When the reaction Rh(acac)(cod)* → Rh(acac)* + cod* on Rh(211) (acac: acetylacetonate, cod: 1,5-cyclooctadiene) is calculated with harmonic transition-state theory on optB88-vdW//rev-vdW-DF2 (remark: the same calculation in rev-vdW-DF2 missed its lab check on barriers; only an estimate, as no saddle converged), the lg(k_fwd/s⁻¹) at 200 °C is 1.9, the lg(k_fwd/s⁻¹) at 300 °C is 4.2, the lg(k_fwd/s⁻¹) at 400 °C is 5.8, the log10 of the reverse rate coefficient in s⁻¹ per surface site at 300 °C, for unit coverages of the reacting species is -6.3 and the log10 of the probability of reaction per surface impingement from the gas at 300 °C is 0.0.

When the elementary step NHNH* + * → NHN* + H* on Ru(0001) is calculated with harmonic transition-state theory on rev-vdW-DF2 (remark: this method missed its lab check on barriers), the lg(k_fwd/s⁻¹) at 200 °C is 4.1, the lg(k_fwd/s⁻¹) at 300 °C is 5.7, the lg(k_fwd/s⁻¹) at 400 °C is 6.9, the log10 of the reverse rate coefficient in s⁻¹ per surface site at 300 °C, for unit coverages of the reacting species is 2.8 and the log10 of the probability of reaction per surface impingement from the gas at 300 °C is 0.0.

When the reaction SiI* + H* → HI* + Si* on Ru/Si-terminated CsCl-type RuSi(110) is calculated with harmonic transition-state theory on RPBE//rev-vdW-DF2, the log10 of the forward reaction rate per site in s⁻¹ at unit coverages and 200 °C is -4.3, the log10 of the forward reaction rate per site in s⁻¹ at unit coverages and 300 °C is -1.3, the log10 of the forward reaction rate per site in s⁻¹ at unit coverages and 400 °C is 0.9 and the log10 of the reverse rate coefficient in s⁻¹ per surface site at 300 °C, for unit coverages of the reacting species is 10.6.

We ran harmonic transition-state theory on RPBE//rev-vdW-DF2 on the surface reaction Mo(OH)Cl4(ads) + H(ads) → MoCl4(ads) + H2O(ads) on Si-terminated hexagonal MoSi2(10-11) (remark: the surface itself rearranges; the saddle is only one stage's, and another may be higher; DFT didn't follow the whole path) and found that its log10 of the forward reaction rate per site in s⁻¹ at unit coverages and 200 °C is -7.1, its log10 of the forward reaction rate per site in s⁻¹ at unit coverages and 300 °C is -3.5, its log10 of the forward reaction rate per site in s⁻¹ at unit coverages and 400 °C is -1.1 and its log10 of the reverse rate coefficient in s⁻¹ per surface site at 300 °C, for unit coverages of the reacting species is 2.2.